Simulation summary

Within r2SCAN meta-GGA, intermetallic MnPd$_{2}$Au$_{6}$ (No. 12) is found to have an average QTAIM charge of Mn of 1.08 e, an average QTAIM charge of Pd of -0.06 e and an average QTAIM charge of Au of -0.16 e.
Zn$_{2}$P$_{2}$S$_{6}$ (No. 2) was studied in r2SCAN+rVV10, where its effective mass of electrons at an angle of 5° to the crystallographic b axis equals 0.55 m_e, its electron mass in a direction 25° away from the perpendicular to the b–c plane equals 0.87 m_e and its electron effective mass at 5° from the normal to the ab plane equals 2.0 m_e.
ZnTiSb(PO$_{4}$)$_{3}$ (No. 161) was studied in r2SCAN meta-GGA, where its Ti quadrupolar coupling constant C$_{Q}$ (absolute value) equals 6.46 MHz, its highest NQR transition frequency for Ti equals 1.38 MHz, its EFG tensor eigenvalue V$_{zz}$ for Sb equals -15.6 ×10²¹ V/m², its asymmetry parameter of the electric field gradient at Sb equals 0.00, its Sb quadrupolar coupling constant C$_{Q}$ (absolute value) equals 204 MHz and its highest NQR transition frequency for Sb equals 61.3 MHz.
intermetallic Ba$_{2}$InSn$_{3}$ (No. 69) was studied in r2SCAN meta-GGA, where its tin 5s occupation number per atom equals 1.5, its occupied Sn 5s band centre relative to E$_{F}$ equals -7.46 eV, its tin 5p occupation number per atom equals 3.2 and its occupied Sn 5p band centre relative to E$_{F}$ equals -2.38 eV.